Computed values

r²SCAN predicts that beta1-Cu3Al (uniaxial strain ε = -0.75% along [111]) has a unit cell dimension a of 5.773 angstrom, a calculated density of 7.513 g/cc, a mean nearest-neighbor separation of 2.485 angstrom, a shortest Cu nearest-neighbour distance of 2.485 angstrom, a distance from copper to the furthest atom in its first coordination sphere of 2.505 angstrom and a mean ε_trans of 0.137 %. When unstrained Cu3Al (DO_3, Fm-3m) is measured, a = 5.84 Å.